Simulation summary

intermediate of the gas-phase ligand exchange Mo(CH2CHCH2)Cp(CO)2 + AlI3 → MoCpI(CO)2 + Al(CH2CHCH2)I2, 2S+1 = 1, both reactant-side and product-side bonds present | ωB97X-D3(BJ) | Mo–C distance (bond broken in the reaction): 2.41 angstrom | Mo–C Mayer BO (bond cleaved in the reaction): 0.83 | Al–I distance (bond broken in the reaction): 2.60 angstrom | Al–I Mayer BO (bond cleaved in the reaction): 0.68 | Mo–I separation for the bond created by the reaction: 2.79 angstrom | MBO of the Mo–I bond that forms in the reaction: 0.72